| Crystal | Symmetry | Functional | Lowest optical phonon at the zone centre (negative if imaginary) [cm⁻¹] |
|---|---|---|---|
| Cs4Cd2SnSi | Amm2 | DFT (PBEsol) | 31.66 |
| TaCu2 | Immm | PET-OMAD-S (machine-learned potential) | 125.1 |